Calculated properties

Q: What does PET-OMAD-S (machine-learned potential) give for CdPb2Se3 in Immm?
A: The mean atomic volume is 26 Å3/atom.

Task: estimate the MACE-MPA-0 (machine-learned potential) result for GaPtBaGe2 in I4mm.
Answer: mean atomic volume 22 Å3/atom

Task: estimate the PBEsol result for RuBi in Pnma.
Answer: mean atomic volume 20 Å3/atom

Task: estimate the MACE-MPA-0 (machine-learned potential) result for YLiMg2 in P4/mmm (SL with (m, n) = (2, 2)).
Answer: mean atomic volume 24 Å3/atom

Task: estimate the PET-OMat-S (machine-learned potential) result for Hf2Zr2RuRh3 in Cm (2 + 2 superlattice).
Answer: mean atomic volume 18 Å3/atom

Task: estimate the HSE06 result for Sc2SbS in R-3m.
Answer: mean atomic volume 21 Å3/atom

Q: What does r2SCAN+D3(BJ) give for ZrTiSSe3 in Pm?
A: The mean atomic volume is 23 Å3/atom.

Task: estimate the r2SCAN result for CuBaAs in P6_3/mmc.
Answer: mean atomic volume 25 Å3/atom